Calculated properties

When the (11-20) Cd3Zn2S2Se3 surface [R3m, #160] (6.1 Å film) is calculated with PBEsol+D3(BJ), the conduction band minimum below the vacuum level is 3.91 eV.

We ran r2SCAN meta-GGA on the (11-20) face of TlCdInBr6 (thallium cadmium indium bromide) [P312, #149] (3.5 Å film) and found that its conduction band minimum below the vacuum level is 3.39 eV.

When a sheet of AsSe2 [C2/m] (3 layers) is calculated with optB88-vdW, the conduction band minimum below the vacuum level is 4.30 eV.

We ran r2SCAN meta-GGA on the (100) surface of CdHg4STe4 [Imm2] (4.5 Å film) and found that its conduction band minimum below the vacuum level is 3.69 eV.